DFT results

Within DFT (r2SCAN), TiIrZnAl [F-43m] (-2% [111] uniaxial strain) is found to have a strain-induced change in total energy of 5.946 meV atom⁻¹ and a uniaxial normal stress (compression negative) of -6.640 GPa.